First-principles data

The ligand transfer F* + AlCl(CH3)2 → Cl* + AlF(CH3)2, which hands Cl to a top Zr atom (originally bonded to 6 F) on β-ZrF₄(100) surface (simulation cell with a 1.54 nm² cross-section parallel to the surface) was studied in rev-vdW-DF2//r²SCAN+rVV10 (remark: not checked against measurements), where its energy of the most strongly bound state found relative to the separated reactants equals -1.62 eV and its ΔEr from the lowest-energy bound state found to the separated products equals 1.65 eV.

The ligand transfer F* + Sn(acac)2 → acac* + SnF(acac), which hands acac to a top Al atom (originally bonded to 5 F) on α-AlF3(01-12) at its fivefold site (1.92 nm² cell) was studied in ωB97M-V//r²SCAN+rVV10 (remark: not checked against measurements), where its energy of the most strongly bound state found relative to the separated reactants equals -4.29 eV and its ΔEr from the lowest-energy bound state found to the separated products equals 2.79 eV.

Within ωB97M-V//r²SCAN+rVV10, the ligand transfer F* + AlCl2(CH3) → Cl* + AlFCl(CH3), which hands Cl to a top Sc atom (originally bonded to 5 F) on 5-coordinated surface site of ScF₃ (100) (simulation cell with a 1.62 nm² cross-section parallel to the surface) (remark: not checked against measurements) is found to have an energy of the most strongly bound state found relative to the separated reactants of -3.51 eV and a ΔEr from the lowest-energy bound state found to the separated products of 3.25 eV.

The ligand transfer F* + Hhfac → hfac* + HF, which hands hfac to the added Hf atom (originally bonded to 6 F) on HfF4(100) with one added HfF4 unit (1.52 nm² cell) was studied in RPBE//r²SCAN+rVV10 (remark: not checked against measurements), where its energy of the most strongly bound state found relative to the separated reactants equals 0.65 eV.

The ligand transfer F* + SiCl2(CH3)2 → Cl* + SiFCl(CH3)2, which hands Cl to the added Ga atom (originally bonded to 6 F) on GaF3(01-12) with one added GaF3 unit (2.01 nm² cell) was studied in HSE06-D3(BJ)//r²SCAN+rVV10 (remark: not checked against measurements), where its energy of the most strongly bound state found relative to the separated reactants equals -2.01 eV.

Within HSE06-D3(BJ)//r²SCAN+rVV10, the ligand transfer F* + GeCl4 → Cl* + GeFCl3, which hands Cl to a top In atom (originally bonded to 6 F) on (011̄2) InF₃ surface (simulation cell with a 1.17 nm² cross-section parallel to the surface) (remark: not checked against measurements) is found to have an energy of the most strongly bound state found relative to the separated reactants of -0.98 eV and a ΔEr from the lowest-energy bound state found to the separated products of 0.71 eV.

The ligand transfer F* + Al(C2H5)3 → C2H5* + AlF(C2H5)2, which hands C2H5 to a top Hf atom (originally bonded to 5 F and 3 O) on fluorinated m-HfO₂(1̄11) with 18.3 F/nm² (simulation cell with a 1.31 nm² cross-section parallel to the surface) was studied in RPBE//r²SCAN+rVV10 (remark: not checked against measurements; the starting site has a lower form; the surface is metastable, as it has a lower form), where its energy of the most strongly bound state found relative to the separated reactants equals -0.09 eV and its ΔEr from the lowest-energy bound state found to the separated products equals 0.49 eV.